We ran r2SCAN+rVV10 on Sn₆CsTe₈ in C2/m, #12 and found that its plasma frequency ω_p along a is 0.60 eV, its plasma frequency along the b axis is 2.45 eV, its ω_p (E ∥ c) is 2.89 eV and its plasma frequency maximized over polarization directions is 2.89 eV. We ran r2SCAN+rVV10 on BiHgLi₂ in F-43m, #216 and found that its plasma frequency ω_p along a is 4.65 eV, its plasma frequency along the b axis is 4.65 eV, its ω_p (E ∥ c) is 4.65 eV and its plasma frequency maximized over polarization directions is 4.65 eV. We ran r2SCAN+rVV10 on Sc3Ni2 in P4/mbm and found that its plasma frequency ω_p along a is 2.22 eV, its plasma frequency along the b axis is 2.22 eV, its ω_p (E ∥ c) is 3.25 eV and its plasma frequency maximized over polarization directions is 3.25 eV. When testibiopalladite (PdSbTe) is calculated with r2SCAN+rVV10, the plasma frequency ω_p along a is 3.76 eV, the plasma frequency along the b axis is 3.76 eV, the ω_p (E ∥ c) is 3.76 eV and the plasma frequency maximized over polarization directions is 3.76 eV. We ran r2SCAN meta-GGA on GaSr₄Si₃ in Pmm2, #25 and found that its plasma frequency ω_p along a is 2.58 eV, its plasma frequency along the b axis is 2.78 eV and its ω_p (E ∥ c) is 0.35 eV. When MnLaC in P4/nmm, #129 is calculated with r2SCAN+rVV10, the plasma frequency ω_p along a is 3.51 eV, the plasma frequency along the b axis is 3.51 eV, the ω_p (E ∥ c) is 2.42 eV, the plasma frequency maximized over polarization directions is 3.51 eV and the difference in squared plasma frequency (majority spin minus minority spin) is -2.3 eV². When Pt₄PdSb₂ in P4/mmm, #123 is calculated with r2SCAN+rVV10, the plasma frequency ω_p along a is 4.68 eV, the plasma frequency along the b axis is 4.68 eV, the ω_p (E ∥ c) is 5.66 eV and the plasma frequency maximized over polarization directions is 5.66 eV. When strontium subnitride in R-3m, #166 is calculated with r2SCAN+rVV10, the plasma frequency ω_p along a is 3.13 eV, the plasma frequency along the b axis is 3.13 eV, the ω_p (E ∥ c) is 1.00 eV and the plasma frequency maximized over polarization directions is 3.13 eV. We ran r2SCAN+rVV10 on InZnPd in Cmcm, #63 and found that its plasma frequency ω_p along a is 7.49 eV, its plasma frequency along the b axis is 5.00 eV, its ω_p (E ∥ c) is 6.25 eV and its plasma frequency maximized over polarization directions is 7.49 eV. When Ni₃Sb₂Te₂ in Cm, #8 is calculated with r2SCAN+rVV10, the plasma frequency ω_p along a is 4.52 eV, the plasma frequency along the b axis is 4.89 eV, the ω_p (E ∥ c) is 4.32 eV and the plasma frequency maximized over polarization directions is 4.89 eV. We ran r2SCAN+rVV10 on Au₂Mg in Pnma, #62 and found that its plasma frequency ω_p along a is 6.73 eV, its plasma frequency along the b axis is 7.17 eV, its ω_p (E ∥ c) is 6.90 eV and its plasma frequency maximized over polarization directions is 7.17 eV. We ran r2SCAN+rVV10 on Cs₂Sb₃Te₆ in C2/m, #12 and found that its plasma frequency ω_p along a is 2.28 eV, its plasma frequency along the b axis is 2.27 eV, its ω_p (E ∥ c) is 0.72 eV and its plasma frequency maximized over polarization directions is 2.28 eV.